{"formula": "gaseous ZrF3(AsH3)", "case": "name: (arsine)trifluorozirconium", "xc": "ωB97M-V//ωB97X-D3(BJ)", "remark": "not checked against measurements", "adiabatic ionization energy [eV]": 6.23}
{"formula": "gaseous Pd", "case": "name: palladium atom", "xc": "ωB97M-V//ωB97X-D3(BJ)", "remark": "not checked against measurements", "adiabatic ionization energy [eV]": 8.28}
{"formula": "gaseous BHF2", "case": "name: difluoroborane", "xc": "B2GP-PLYP-D3(BJ)//ωB97X-D3(BJ)", "remark": "not checked against measurements; DFT may falsely share the charge between the ion's pieces", "adiabatic ionization energy (the cation is much stretched) [eV]": 12.89}
{"formula": "gaseous AlMe2(NHMe2)", "case": "name: (dimethylamine)dimethylaluminium", "xc": "ωB97M-V//ωB97X-D3(BJ)", "remark": "not checked against measurements", "adiabatic ionization energy [eV]": 4.54}
{"formula": "gaseous RhH2Cl", "case": "name: chlorodihydridorhodium", "xc": "B2GP-PLYP-D3(BJ)//ωB97X-D3(BJ)", "remark": "not checked against measurements; a species has a lower, rearranged form; a ground state's spin is unsure; spin-contaminated", "adiabatic ionization energy (the cation is rearranged) [eV]": 9.38}
{"formula": "gaseous CF", "case": "name: carbon monofluoride", "xc": "ωB97M-V//ωB97X-D3(BJ)", "adiabatic ionization energy [eV]": 9.10, "adiabatic electron affinity [eV]": 0.45}
{"formula": "gaseous PCl(SH)", "case": "name: chloro(sulfanyl)phosphorus", "xc": "ωB97M-V//ωB97X-D3(BJ)", "remark": "not checked against measurements", "adiabatic ionization energy [eV]": 7.84}
{"formula": "gaseous CH3CH2CH(CH3)N", "xc": "ωB97M-V//ωB97X-D3(BJ)", "remark": "not checked against measurements", "adiabatic ionization energy (the cation is rearranged) [eV]": 6.18}
{"formula": "gaseous W(CO)4(PH3)", "case": "name: tetracarbonyl(phosphine)tungsten", "xc": "ωB97M-V//ωB97X-D3(BJ)", "remark": "not checked against measurements; far from the other functionals", "adiabatic ionization energy [eV]": 7.36}
{"formula": "gaseous CI3", "case": "name: triiodomethyl radical", "xc": "CCSD(T)//ωB97X-D3(BJ)", "adiabatic ionization energy [eV]": 7.46}
{"formula": "gaseous CCl3CH2", "xc": "ωB97M-V//ωB97X-D3(BJ)", "remark": "not checked against measurements", "adiabatic ionization energy (the cation is rearranged) [eV]": 7.54}
{"formula": "gaseous ZnI2", "case": "name: zinc diiodide", "xc": "PBE0-D3(BJ)//ωB97X-D3(BJ)", "remark": "not checked against measurements", "adiabatic ionization energy [eV]": 9.44, "adiabatic electron affinity [eV]": 1.38}
{"formula": "gaseous RuO", "case": "name: ruthenium monoxide", "xc": "r2SCAN-D4//ωB97X-D3(BJ)", "remark": "not checked against measurements; a ground state's spin is unsure", "adiabatic ionization energy [eV]": 9.14}
{"formula": "gaseous Mo(cod)(CO)4", "case": "name: tetracarbonyl(1,5-cyclooctadiene)molybdenum", "xc": "ωB97M-V//ωB97X-D3(BJ)", "remark": "not checked against measurements; far from the other functionals", "adiabatic ionization energy [eV]": 6.79}
{"formula": "gaseous InH3(SMe2)", "case": "name: (dimethyl sulfide)trihydridoindium", "xc": "r2SCAN-D4//ωB97X-D3(BJ)", "remark": "not checked against measurements; DFT may falsely share the charge between the ion's pieces", "adiabatic ionization energy (the cation is in loosely held pieces) [eV]": 7.97}
{"formula": "gaseous GaCl2(NC4H8)", "case": "name: dichloro(pyrrolidino)gallium", "xc": "B2GP-PLYP-D3(BJ)//ωB97X-D3(BJ)", "remark": "not checked against measurements", "adiabatic ionization energy [eV]": 8.07, "adiabatic electron affinity [eV]": 1.14, "anion vertical detachment energy [eV]": 2.25}
{"formula": "gaseous GeClI3", "case": "name: chlorotriiodogermane", "xc": "CCSD(T)//ωB97X-D3(BJ)", "remark": "not checked against measurements", "adiabatic ionization energy [eV]": 9.35, "adiabatic electron affinity [eV]": 2.48}
{"formula": "gaseous Ge(NEtMe)", "case": "name: (ethylmethylamido)germanium", "xc": "ωB97M-V//ωB97X-D3(BJ)", "remark": "not checked against measurements", "adiabatic ionization energy [eV]": 6.20}
{"formula": "gaseous Ir(CO)(CNMe)", "case": "name: carbonyl(methyl isocyanide)iridium", "xc": "ωB97M-V//ωB97X-D3(BJ)", "remark": "not checked against measurements; a ground state's spin is unsure; the ion may have a lower form", "adiabatic ionization energy [eV]": 7.51}
{"formula": "gaseous Ru(CO)(NH3)", "case": "name: ammine(carbonyl)ruthenium", "xc": "r2SCAN-D4//ωB97X-D3(BJ)", "remark": "not checked against measurements; a ground state's spin is unsure", "adiabatic ionization energy [eV]": 6.78}
{"formula": "gaseous As2", "case": "name: diarsenic", "xc": "r2SCAN-D4//ωB97X-D3(BJ)", "adiabatic ionization energy [eV]": 9.55}
{"formula": "gaseous FeS", "case": "name: iron monosulfide", "xc": "PBE0-D3(BJ)//ωB97X-D3(BJ)", "remark": "not checked against measurements; a ground state's spin is unsure", "adiabatic ionization energy [eV]": 8.08, "adiabatic electron affinity [eV]": 1.79, "anion vertical detachment energy [eV]": 1.87}
{"formula": "gaseous pyrimidine", "xc": "B2GP-PLYP-D3(BJ)//ωB97X-D3(BJ)", "remark": "not checked against measurements", "adiabatic ionization energy (the cation is rearranged) [eV]": 9.32}
{"formula": "gaseous CH2NH2", "case": "name: aminomethyl radical", "xc": "ωB97M-V//ωB97X-D3(BJ)", "adiabatic ionization energy [eV]": 6.24}
{"formula": "gaseous (CH3)3SiCHSi(CH3)3", "xc": "ωB97M-V//ωB97X-D3(BJ)", "remark": "not checked against measurements", "adiabatic ionization energy (the cation is rearranged) [eV]": 5.96}
{"formula": "gaseous tBuCl", "case": "name: tert-butyl chloride", "xc": "r2SCAN-D4//ωB97X-D3(BJ)", "remark": "the ion is at best metastable", "adiabatic ionization energy [eV]": 10.02}
{"formula": "gaseous RuO3F2", "case": "name: difluorotrioxoruthenium", "xc": "ωB97M-V//ωB97X-D3(BJ)", "remark": "not checked against measurements; unsure, as CCSD(T) disagrees; spin-contaminated", "adiabatic ionization energy (the cation is rearranged) [eV]": 9.96, "vertical electron affinity [eV]": 4.84, "adiabatic electron affinity [eV]": 5.11}
{"formula": "gaseous Sb(CF3)Cl", "case": "name: chloro(trifluoromethyl)antimony", "xc": "ωB97M-V//ωB97X-D3(BJ)", "remark": "not checked against measurements", "adiabatic ionization energy [eV]": 8.75}
{"formula": "gaseous Mn(CO)", "case": "name: carbonylmanganese", "xc": "PBE0-D3(BJ)//ωB97X-D3(BJ)", "adiabatic ionization energy [eV]": 6.60}
{"formula": "gaseous SnMe(iPr)", "case": "name: isopropyl(methyl)tin", "xc": "ωB97M-V//ωB97X-D3(BJ)", "remark": "not checked against measurements", "adiabatic ionization energy [eV]": 7.30}
{"formula": "gaseous n-C3F7OCH3", "case": "name: heptafluoropropyl methyl ether", "xc": "ωB97M-V//ωB97X-D3(BJ)", "remark": "not checked against measurements", "adiabatic ionization energy (the cation is in loosely held pieces) [eV]": 10.97, "adiabatic electron affinity (the anion is in loosely held pieces) [eV]": 0.73}
{"formula": "gaseous TiF4(CO)", "case": "name: carbonyltetrafluorotitanium", "xc": "B2GP-PLYP-D3(BJ)//ωB97X-D3(BJ)", "remark": "not checked against measurements; DFT may falsely share the charge between the ion's pieces", "adiabatic ionization energy (the cation is in loosely held pieces) [eV]": 12.32}